DFT results

When NaBa₂Sr₂Ta₃O₁₂ [Fmmm] is calculated with MACE-MPA-0 (machine-learned potential) (remark: doubtful: the cell and its end members may not have kept one structure), the energy of mixing from NaBa4Ta3O12 and NaSr4Ta3O12 in the Im-3m structure is 2.291 meV/atom.
We ran PBEsol on NaBaSr₃Ta₃O₁₂ [R3̄m] (remark: doubtful: the cell and its end members may not have kept one structure) and found that its energy of mixing from NaBa4Ta3O12 and NaSr4Ta3O12 in the Im-3m structure is 1.036 meV/atom.